Formula	Symmetry	Functional	E_f [eV per atom]	measured
BeSi2O5	Ccc2	r2SCAN	-2.99	-
PbBiO(PO4)	C2/m	r2SCAN	-1.91	-
TlOF	P-43m	r2SCAN	-1.28	-
copper iron indium oxide CuFeInO4	Cm	r2SCAN+U	-1.45	-
La2AuSi	Amm2	r2SCAN	-0.82	-
strontium lanthanum nickel nitride SrLaNi2N2	P-4m2	r2SCAN	-0.82	-
RbCdZrF7	Cmcm	r2SCAN	-3.44	-
ZrGeTe	P4/nmm	r2SCAN+rVV10	-0.92	-
rhombohedral SmAlO3	-	r2SCAN	-3.62	SmAlO3 (perovskite, Pnma): formation enthalpy -1790 kJ/mol (298 K)
zirconium beryllium iodide Zr2Be2I	P-6m2	r2SCAN	-0.40	-
copper beryllium bromide CuBeBr3	C222	r2SCAN+rVV10	-0.80	-
rhodium thallium boride Rh3TlB2	R-3m	r2SCAN+rVV10	-0.29	-